DFT results

| formula | space group | case | method | remark | result |
|---|---|---|---|---|---|
| O4Sr5 | I4/m, tetragonal | W substitutional on Sr (W_Sr) (5-fold site), 1 in 20 | PBEsol+SOC | doubtful: the moment doesn't fit the electron count, so bands are partly filled on this k-mesh | net spin moment of the cell 3.171 μB; largest spin moment on one atom 1.697 μB; largest orbital moment on one atom, in size 0.049 μB |
| TaNb2Mo3 | Amm2 | (010) surface, 9.6 Å film | DFT (PBEsol) | - | density of states within about 0.2 eV of the Fermi level 1.092 states/eV per atom |
| AlMo2W | Fm-3m, cubic | neutral Al on the Mo site (Al_Mo), 32-atom cell, from the pure elements | TPSS | doubtful: it includes the strain energy of another functional's geometry | formation energy -0.14 eV |
| Cs2AsP2 | C2/m | - | vdW-DF3-opt1 | doubtful: the cell and its end members may not have kept one structure | energy of mixing from Cs2As3 and Cs2P3 in the Fmmm structure 19.58 meV/atom |
| Bi4F2OSr8 | I4/mmm, tetragonal | Ge substitutional on Bi (Ge_Bi) (14-fold site), 1 in 8 | BEEF-vdW | doubtful: it includes the strain energy of another functional's geometry | substitution energy 1.64 eV |
| InP (indium monophosphide) | - | Se substitutional on In (Se_In), 1 in 16 | MS-B86bl | - | net spin moment of the cell 1 μB; largest spin moment on one atom 0.222 μB |
| AuBaGa2(11-20) slab | R-3m, rhombohedral | 4.4 Å film | TM | - | calculated band gap 0.00 eV |
| Hf2InN | R3m, rhombohedral | - | PET-OMat-S (machine-learned potential) | - | bulk modulus 140 GPa |
| Nb2S6W | C2/m, monoclinic | two-dimensional structure, 1 layer | r2SCAN+D3(BJ) | doubtful | density of states within about 0.2 eV of the Fermi level 0.335 states/eV per atom |
| TaRh2Zn | I4/mmm | (100) surface, 6.1 Å film | r2SCAN+SOC | - | density of states within about 0.2 eV of the Fermi level 0.966 states/eV per atom |
| AgO6SbSr2 | I4/m, tetragonal | - | MACE-MPA-0 (machine-learned potential) | - | volume 14.1 Å³/atom |
| Ta10W(100) slab | C2/m, monoclinic | 5.8 Å film | EAM (force field) | - | surface energy 2.48 J/m2 |
| Bi2CaNbO8(010) slab | Cmmm, orthorhombic | 3.6 Å film | MACE-MPA-0 (machine-learned potential) | - | surface energy 0.92 J/m2 |
| Al2FeMn | I-4m2, tetragonal | Ga substitutional on Al (Ga_Al) (site 2 of 2), 1 in 18 | r2SCAN meta-GGA | - | lattice constant a 3.664 Å; lattice constant c 7.940 Å; mean distance from the doped site to its 12 nearest neighbours 2.667 Å; change in volume per atom -0.007 % |
| CdHgMg2Se4 | I-42m, tetragonal | Bi substitutional on Se (Bi_Se), 1 in 16 | r2SCAN meta-GGA | doubtful | net spin moment of the cell 0.333 μB; largest spin moment on one atom 0.109 μB |
| SnZr2(100) slab | P4/nmm, tetragonal | 8.1 Å film | DFT (PBEsol) | - | surface energy 1.88 J/m2 |